Q: What does transition-state theory on ωB97M-V//r2SCAN+rVV10 give for the reaction N-H* + EtI → N-C2H5* + HI (EtI = iodoethane) on amorphous Si3N4 with 4.3 NH2 and 4.3 NH per nm² (1.16 nm² cell, gas at 10 Pa) (remark: r2SCAN+rVV10 missed its lab check on sticking probabilities; its edge-sharing tetrahedra may be unusually reactive; one patch of a glass that a learned potential made; the adsorbed product is no minimum; the slab has a lower form)?
A: The log10(r_net / s⁻¹) per site at 150 °C, competing reactions neglected is -10.8, the log10(r_net / s⁻¹) per site at 250 °C, competing reactions neglected is -8.7, the log10(r_net / s⁻¹) per site at 350 °C, competing reactions neglected is -7.2 and the log10(r_net / s⁻¹) per site at 450 °C, competing reactions neglected is -6.1.

Task: estimate the transition-state theory on optB88-vdW//r2SCAN+rVV10 result for the reaction SiMe3(NEt2) → SiMe3* + NEt2* (SiMe3(NEt2) = (diethylamino)trimethylsilane) on bare (110) face of molybdenum (supercell area 1.12 nm², p_gas = 10 Pa) (remark: r2SCAN+rVV10 missed its lab check on sticking probabilities; crowded by its periodic images; with estimated vibrations).
Answer: log10(r_net / s⁻¹) per site at 150 °C, competing reactions neglected 0.3, log10(r_net / s⁻¹) per site at 250 °C, competing reactions neglected -0.5, log10(r_net / s⁻¹) per site at 350 °C, competing reactions neglected -1.0 and log10(r_net / s⁻¹) per site at 450 °C, competing reactions neglected -1.4

Task: estimate the transition-state theory on r2SCAN+rVV10 result for the reaction CF3COOH → C2OF3* + O* + H* (in which further bonds part too) on bare (110) face of tungsten (supercell area 1.13 nm², p_gas = 10 Pa) (remark: this method missed its lab check on sticking probabilities; other bonds change too).
Answer: log10(r_net / s⁻¹) per site at 150 °C, competing reactions neglected 4.4, log10(r_net / s⁻¹) per site at 250 °C, competing reactions neglected 4.3, log10(r_net / s⁻¹) per site at 350 °C, competing reactions neglected 4.3 and log10(r_net / s⁻¹) per site at 450 °C, competing reactions neglected 4.3

Q: What does transition-state theory on rev-vdW-DF2//r2SCAN+rVV10 give for the reaction O-[C3H9Si]* + MoOF4 → O-MoOF3* + [C3H9Si]F at a full inhibitor layer of (dimethylamino)trimethylsilane (bound by SiMe3(NMe2) + H* → SiC3H9* + C2H7N; 2.7 per nm²) on amorphous Al₂O₃ film surface with an areal OH density of 7.2/nm² (supercell area 1.11 nm², p_gas = 10 Pa) (remark: not checked against measurements; an unconfirmed saddle; one patch of a glass that a learned potential made; the slab has a lower form; with estimated vibrations)?
A: The log10(r_net / s⁻¹) per site at 250 °C, competing reactions neglected is -6.4, the log10(r_net / s⁻¹) per site at 400 °C, competing reactions neglected is -5.3 and the log10(r_net / s⁻¹) per site at 550 °C, competing reactions neglected is -4.5.